First-principles data

amorphous B0.43C0.28N0.29 (density 3.231 g/cm³) / r2SCAN+rVV10 (remark: a learned potential made the glass; the glass is under strong stress) / pressure (p) 20.3 GPa